DFT results

Crystal, Space group, System, Functional, Remark, Result
orthorhombic W₂PtAg, Amm2, -, DFT-LDA, -, "near-Fermi-level density of states (DOS, window half-width ≈ 0.2 eV) 0.840 states/eV per atom"
C15 ZrCo2, Fd-3m, -1.6% uniaxial strain along [001], WC, -, "near-Fermi-level density of states (DOS, window half-width ≈ 0.2 eV) 1.257 states/eV per atom"
V2MoIr, P4/mmm, -, r2SCAN+SOC, -, "near-Fermi-level density of states (DOS, window half-width ≈ 0.2 eV) 1.034 states/eV per atom; Fermi velocity averaged over the Fermi surface 3.097 10⁵ m/s"
monoclinic SnSTe, C2/m, +0.8% (100) biaxial strain, rVV10, -, "near-Fermi-level density of states (DOS, window half-width ≈ 0.2 eV) 0.363 states/eV per atom; E_strain 0.900 meV per atom; mean in-plane stress (negative in compression) 0.536 GPa"
beta-lithium aluminide, -, +0.75% (110) biaxial strain, r2SCAN+D3(BJ)-ATM, -, "near-Fermi-level density of states (DOS, window half-width ≈ 0.2 eV) 0.153 states/eV per atom; Fermi velocity averaged over the Fermi surface 5.258 10⁵ m/s; ħω_p (directional average) 2.590 eV; direction-averaged ρλ 41.91 10⁻¹⁶ Ω m²; E_strain 0.731 meV per atom; mean in-plane stress (negative in compression) 0.982 GPa"
tetragonal HfZrSi₂As₂, P4mm, -, vdW-DF-cx, doubtful, "near-Fermi-level density of states (DOS, window half-width ≈ 0.2 eV) 0.326 states/eV per atom"
Au3Ag, Pmm2, -, vdW-DF-cx, -, "near-Fermi-level density of states (DOS, window half-width ≈ 0.2 eV) 0.335 states/eV per atom; Fermi velocity averaged over the Fermi surface 10.12 10⁵ m/s"
rhombohedral ordered GaAs₀.₄Sb₀.₆, R3m, -, r2SCAN+D3(BJ)+SOC, -, "near-Fermi-level density of states (DOS, window half-width ≈ 0.2 eV) 0.017 states/eV per atom"